Computed values

At the optB88-vdW level, the (11-20) surface of CaLaRh4In2 in P-6m2 (9.1 Å film) (remark: doubtful: it includes the strain energy of another functional's geometry) shows a surface energy per unit area of 1.2 J/m².
At the HSE level, the (010) surface of Cd4S3Se in C2/m (5.8 Å film) (remark: doubtful: it includes the strain energy of another functional's geometry) shows a surface energy per unit area of 0.8 J/m².
According to HSE, the (110) surface of Co3 Mo1 Ti4 in P4/mmm (film thickness 6.4 Å) (remark: doubtful: it includes the strain energy of another functional's geometry) has a surface energy per unit area of 2.2 J/m².
At the r²SCAN level, the (100) surface of ScZrS in P4/nmm (3.6 Å film) shows a surface energy per unit area of 1.4 J/m².
At the HISS level, the (10-10) surface of Al3 Ni2 Pt1 in P-3m1 (film thickness 3.6 Å) (remark: doubtful: it includes the strain energy of another functional's geometry) shows a surface energy per unit area of 2.1 J/m².
At the HSE level, the (11-20) surface of C2 Ga1 S1 Ti4 in P-6m2 (film thickness 6.2 Å) (remark: doubtful: it includes the strain energy of another functional's geometry) shows a surface energy per unit area of 2.5 J/m².
According to MACE-MPA-0 (machine-learned potential), the (100) surface of θ-Al2O3 in C2/m (22.9 Å film) has a surface energy per unit area of 0.6 J/m². When Al2O3 (phase not stated) is measured, the mean surface energy is 0.905 J/m² (polycrystal).
According to r²SCAN, the (010) surface of Cd1 H1 Rb2 Sb1 in P21/m (film thickness 7.1 Å) has a surface energy per unit area of 0.3 J/m².
According to optB88-vdW, the (110) surface of C54 TiSi2 in Fddd (film thickness 4.1 Å) (remark: doubtful: it includes the strain energy of another functional's geometry) has a surface energy per unit area of 2.0 J/m².
According to LDA, the (001) surface of orthorhombic RhGe (film thickness 12.9 Å) (remark: doubtful: it includes the strain energy of another functional's geometry) has a surface energy per unit area of 1.8 J/m².
According to HISS, the (11-20) surface of MgCd2ZnSe4 in P3m1 (6.3 Å film) (remark: doubtful: it includes the strain energy of another functional's geometry) has a surface energy per unit area of 0.4 J/m².
At the GGA-PBEsol level, the (11-20) surface of Ni1 P2 Zr2 in P63/mmc (film thickness 3.7 Å) shows a surface energy per unit area of 2.1 J/m².